Simulation summary

Cs$_4$Cl$_3$Br in Pm$\bar{3}$m, neutral Br antisite on the Cl site, 32-atom cell; DSH; computed widest band gap in the vicinity of the Fermi level: 8.093 eV; computed occupied-unoccupied gap: 8.093 eV
Ti$_4$La$_3$CaO$_{12}$ in Pm, F on the O site (site 7 of 8), 1 in 24; HSE06 hybrid DFT (remark: doubtful: the cells may differ in a second way, such as a distortion that only some of them made, so their differences needn't come from the stated change); ΔE$_{sub}$: 1.1 eV
GeSiO$_4$ (0 1 0) in Cmmm, 12.3 Å film; GW (G0W0 from r²SCAN); computed bandgap energy: 5.8 eV
1T-NbS$_2$; GFN1-xTB (tight binding) (remark: doubtful: it relaxed to a cell whose proportions differ from the given one's by over 8%); electronic density of states near the Fermi level (within about 0.4 eV): 0.939 states/eV per atom
GaAuMg$_6$ (1 0 0) in I4/mmm, 4.9 Å film; HSE06 hybrid DFT (remark: doubtful); E$_{vac}$ − E$_F$: 3.9 eV
TiIr2In in I4/mmm; DFT (PBEsol); ΔH$_f$: -0.6 eV per atom
Ba2La4Sb3O2 in I4/mmm, (101) surface, 4.8 Å film; BEEF-vdW; electronic density of states near the Fermi level (within about 0.2 eV): 1.251 states/eV per atom
Zn$_2$MgS$_2$Te (1 0 0) in Imm2, 6.0 Å film; HSE06 hybrid DFT; average nearest-neighbour interatomic distance: 2.383 Å; slab thickness between the outermost nuclei: 4.777 Å; minimum atomic pair distance r$_{min}$: 2.308 Å